{"formula": "GaN(0001) surface with spectator H adatoms away from the reaction site", "case": "reaction NH3(g) + C2H5* → NH2* + C2H6(g) (exchange with a surface group; the molecule's H atom bonds to the surface group's C atom, and the rest of the molecule stays on the surface) at a surface Ga atom, 0.75 ML H coverage, H on an adjacent Ga, 1.05 nm² surface cell", "xc": "r2SCAN+rVV10", "remark": "not checked against measurements", "Ea from the adsorbed state [eV]": 1.84, "relative energy of the transition state (zero = separated reactants) [eV]": -0.08, "reverse activation energy from the adsorbed products [eV]": 1.05}
{"formula": "free-standing rutile (P42/mnm) TiO₂(110) slab with 8 cation layers", "case": "zero adsorbate coverage", "xc": "one-shot HSE06 on r2SCAN+rVV10 orbitals and geometries", "remark": "not checked against measurements; the k-mesh can miss a band edge", "energy from the valence band maximum to the vacuum level (average of both surfaces) [eV]": 8.27}
{"formula": "polar Pca2₁ HfO₂ containing Nd on 12.5% of cation sites together with compensating O-site vacancies on 3.12% of O sites", "case": "zero stress, single Hf₂₈Nd₄O₆₂ SQS, lowest-energy unconstrained switching path found, 32 f.u. reversed", "xc": "r²SCAN", "remark": "not checked against measurements; the polar phase is strongly distorted", "ferroelectric switching barrier [meV per formula unit]": 64.7}
{"formula": "gas-phase reaction HfH4 + NH3 → HfH3(NH2) + H2", "xc": "ωB97M-V//PBE0-D3(BJ)", "remark": "not checked against measurements", "reaction enthalpy at 298 K [kJ mol⁻¹]": -132.7, "free energy change ΔG for the reaction at 298 K, 1 bar [kJ mol⁻¹]": -134, "free energy change ΔG for the reaction at 500 K, 1 bar [kJ mol⁻¹]": -136, "free energy change ΔG for the reaction at 700 K, 1 bar [kJ mol⁻¹]": -138}
{"formula": "aqueous oxidation of the Si-Si bond of SiH2-SiH2 in the ring SiH2(SiH2)3 (a cluster model of amorphous silicon) by peracetic acid", "case": "reactants plus 3 explicit H2O, etchant conc. 1 M, multistep oxidative route", "xc": "ωB97M-V/C-PCM//B3LYP-D4", "remark": "this method missed its lab check; in ωB97M-V/SMD it lies below a neighboring minimum, so is no barrier from that side", "ΔG‡(TS1) relative to separated reactants (Si–O formation + 2 H transfers, 25 °C) [kJ mol⁻¹]": 85.2}
{"formula": "beta-Ga₂O₃", "case": "oxygen-site carbon, O site with 3 Ga ligands, mean bond length 1.87 Å, net spin moment 1 μB when the charge is +5 and 0 μB when it is +4", "xc": "HSE", "remark": "it has rearranged away from the named sites; the same atoms are lower as another defect; an unsure charge correction; such energies were too low in their lab check", "Eem for electron capture at q = +5 (vertical, if radiative) [eV]": 1.40}
{"formula": "monoclinic ZrO₂ of space group P21/c doped with Y at a 12.5% cation-site fraction and F at a 6.25% anion-site fraction", "case": "relaxed lattice parameters and positions (zero stress), one Zr₂₈Y₄O₆₀F₄ SQS, no configurational averaging", "xc": "GGA-PBEsol", "mean static relative permittivity at constant strain": 19.4, "lowest principal static dielectric constant at constant strain": 16.7, "median principal value of the static relative permittivity tensor, constant strain": 20.4, "ε_max^S (static, largest principal value)": 21.3}
{"formula": "(111)-oriented silicon in which every top surface atom carries one H atom", "case": "etch step (*Si)SiH2F + H2O(g) → *SiH + SiH2F(OH)(g) (H2O breaking the last Si-Si back bond), A_cell = 1.15 nm²", "xc": "transition-state theory on HSE06-D3(BJ)//r2SCAN+rVV10 with a CCSD(T) cluster correction", "remark": "r2SCAN+rVV10 missed its lab check on barriers", "log10 of the forward rate per vacant site (s⁻¹) from the gas at a reactant partial pressure of 1 Torr and 25 °C": -17.8, "log10 of the forward rate per vacant site (s⁻¹) from the gas at a reactant partial pressure of 1 Torr and 250 °C": -9.3, "log10 of the forward rate per vacant site (s⁻¹) from the gas at a reactant partial pressure of 1 Torr and 600 °C": -4.6, "log10 of the elementary-step rate constant in s⁻¹ from the adsorbed state at T = 25 °C": -11.0}
{"formula": "a (001) superlattice of rutile TiO2 and GeO2", "case": "3 and 3 cation planes in turn, stress-free, space group Amm2, the ideal rutile cell's axes a ≤ b", "xc": "r2SCAN+rVV10", "remark": "this method missed its lab check; the cell is polar, so this may be a frozen ferroelectric's response; undoped rutile TiO2 comes out much too soft", "soft phonon frequency for polarization along a [cm^-1]": 119, "soft-mode wavenumber along b [cm^-1]": 119, "frequency of the soft mode polarized along c [cm^-1]": 387, "Δε_soft/ε_ion along a": 0.20, "soft-mode share of the b-axis lattice permittivity": 0.20, "soft-mode fraction of the ionic dielectric constant along c": 0.84}
{"formula": "gas-phase reaction Fe(iPr-amd)2 → Fe(iPr-amd) + iPr-amd", "case": "iPr-amd: N,N'-diisopropylacetamidinato", "xc": "r2SCAN-D4//PBE0-D3(BJ)", "remark": "not checked against measurements; a ground state's spin is unsure", "ΔH_diss(298 K) of the bond [kJ mol⁻¹]": 399.4}
{"formula": "3C-SiC", "sg": "F-43m", "case": "Nb on C's site, charge +3, Nb relaxed off the site, like an interstitial beside a vacancy, no free-carrier scattering", "xc": "PBEsol (partly with r2SCAN force constants) + T-matrix and Boltzmann transport", "remark": "the same calculation in r2SCAN missed its lab check on dopants that give free carriers; the defect's scattering is probably a little low; may not be converged in the phonon mesh", "number density of defects degrading the 300 K lattice thermal conductivity by 10% [cm^-3]": 1.2e+18, "number density of defects degrading the 300 K lattice thermal conductivity by 50% [cm^-3]": 2.4e+19}
{"formula": "interstitial B at the metastable form of the coincidence interface of RuAl(110) with O-terminated α-quartz SiO2(0001)", "case": "one solute per 1.26 nm² of interface, lattice-matched at 10:6 surface cells with a 0° twist, mismatch strain of 1.1% and -1% taken up by SiO₂", "xc": "r²SCAN", "remark": "not checked against measurements; an idealized interface, with no sites tried inside the SiO2; the partner has distorted; the clean interface may be only metastable; may not be fully relaxed; the host has moments that may be an artifact; the interface was relaxed in a higher electronic state; the conductor would break within itself first; the fracture surfaces are metastable; the bare oxygen-rich face may have a lower form", "ΔEFS of an interstitial solute, bulk RuAl site to RuAl fracture surface (negative if bound) [eV]": -1.78}
{"formula": "amorphous gallium zinc oxide with an atomic Ga:Zn ratio of 5:1", "case": "Zn atom (bonded to 4 O; 3.47 Å from the defect) at interstitial H (charge -1; as a hydroxyl; nearest metals Ga at 2.4 Å, Ga at 2.4 Å, Zn at 2.9 Å, Ga at 2.9 Å and Ga at 3.3 Å)", "xc": "r²SCAN", "remark": "such values missed their lab check; a learned potential made the glass; metals trap two of the electrons, and in HSE06 such forms are almost never as stable as charge +1", "C_Q (e²qQ/h) of ⁶⁷Zn [MHz]": 23.3, "electric-field-gradient (EFG) asymmetry η": 0.50}
{"formula": "gaseous tris(tert-butyl)aluminium (Al(tBu)3)", "case": "Al atom (bonded to 3 C), single molecule in vacuum", "xc": "HSE06 ΔSCF on r2SCAN+rVV10 geometries", "remark": "its lab check passed, but lacked some of these elements; its calibration, in a metal, may not carry over", "Al 2p3/2 photoelectron peak position on a vacuum-referenced binding-energy scale calibrated with one experimental line [eV]": 78.65}
{"formula": "pristine Mo(110)", "case": "reaction [CH3O3S]* + MoCl5 → Cl* + [CH3O3S]MoCl4* at a full inhibitor layer of methanesulfonic acid (bound by MeSO3H → CH3SO3* + ½ H2; 5.9 per nm²), 1.54 nm² periodic slab, gas held at 10 Pa", "xc": "transition-state theory on r2SCAN+rVV10", "remark": "not checked against measurements; each molecule is taken to wait as the bound ion; from a constrained structure, not a true saddle; includes a rearrangement of the surface; the adsorbed precursor is ionized, so this holds only at about one per cell; the product can fall back, so it assumes a further step that takes 1 s; the top may be a constrained point on the way into the layer; with estimated vibrations", "log10 of the net rate per site in s⁻¹ at 250 °C, for this reaction in the absence of competing ones": -9.5, "log10 of the net rate per site in s⁻¹ at 400 °C, for this reaction in the absence of competing ones": -10.1, "log10 of the net rate per site in s⁻¹ at 550 °C, for this reaction in the absence of competing ones": -10.8}
{"formula": "clean (110)-oriented GaAs surface", "case": "N atom (in C2H6N; bonded to 2 C, and to Ga of the surface) of the adsorbed product of the step SiMe3(NMe2) → SiMe3* + NMe2*, coverage 0.74 × 10¹⁴ cm⁻²", "xc": "r2SCAN ΔSCF on r2SCAN+rVV10 geometries", "remark": "its lab check passed, but had no case like this; the product may have lower forms", "N 1s core-electron binding energy (CEBE) from the adsorbate-free substrate's vacuum level on a scale anchored to one measured line [eV]": 402.08}